DFT results

r2SCAN molecular dynamics predicts that the recoil ejection of CuI from the surface of copper (111) (clean starting surface, added iodine coverage 6.1 nm⁻²) (collective kick of the CuI unit (shared ligands in) along the surface normal, outward, 9 Cu–Cu and 2 I–Cu bonds to the surface, Cu at −2.22 Å relative to the highest atom, 0.66 nm² cell, 0 K, one 5.973 eV trajectory) has a m(CuI) within the atomic spheres at t = 23.03 fs of 0.00 Bohr magnetons, a m(CuI) within the atomic spheres at t = 46.46 fs of 0.00 Bohr magnetons, a m(CuI) within the atomic spheres at t = 66.68 fs of 0.00 Bohr magnetons, a m(CuI) within the atomic spheres at t = 92.21 fs of 0.00 Bohr magnetons, a m(CuI) within the atomic spheres at t = 125.94 fs of 0.00 Bohr magnetons and a m(CuI) within the atomic spheres at t = 153.1 fs of 0.00 Bohr magnetons.